First-principles data

DFT-PBEsol gives B2 uranium monobismuthide an elastic Debye temperature of 152.5 K.
DFT-PBEsol gives Sc2MnCuAl4 [Amm2] a density of 4.041 g/cm³, a mean distance to the nearest neighbour of 2.538 Å, a lattice constant a of 6.749 Å, a lattice constant b of 4.010 Å, a lattice constant c of 9.604 Å and a mean distance from the Al site to its 12 nearest neighbours of 2.849 Å.
DFT (r2SCAN) predicts that ScFe4Ga [F-43m] (tetrahedral spin order) has a computed band gap of 0.00 eV.
BLYP predicts that La3RhIn3Sn2 [P-62m] (remark: doubtful: it includes the strain energy of another functional's geometry) has an energy of formation of -0.59 eV per atom.
hybrid DFT (HSE06) predicts that Au4Ag4Cd [I4/mmm] has a density of states within about 0.2 eV of the Fermi level of 0.239 states/eV per atom.
DFT (r2SCAN) predicts that Bi12HfO20 [I23] has a computed smallest direct gap of 3.164 eV.
hybrid DFT (HSE06) gives FeTl2 [I4_1/amd] a computed band gap of 0.00 eV.
PET-OMat-S (machine-learned potential) gives Ti2Co3Rh3 [R-3m] a shear modulus (Hill average) of 105.3 GPa, a Young's modulus (Hill average) of 268.5 GPa, an elastic constant C11 of 370.5 GPa, an elastic constant C12 of 129.5 GPa, an elastic constant C13 of 99.46 GPa and an elastic constant C33 of 392.5 GPa.
DFT (r2SCAN) predicts that Sc3Cu [Pm-3m] has a mean Fermi velocity of 1.289 10⁵ m/s.
DFT (r2SCAN) predicts that Föppl-structure lithium peroxide (uniaxial strain ε = +1.5% along [1-100]) has an onset of strong absorption (10 per μm) of 4.859 eV, a reflectance at 589 nm of 7.844 %, a refractive index at 589 nm of 1.778, an extinction coefficient at 589 nm of 0.000, a refractive index at 193 nm of 1.516 and an extinction coefficient at 193 nm of 0.164.
SevenNet-l3i5 (machine-learned potential) gives Pd2CuIn [Fm-3m] a volume of 15.8 Å³ per atom.
DFT-PBEsol predicts that Sc2FeAlC [P4/mmm] (pressure: 6 GPa) has a computed band gap of 0.00 eV.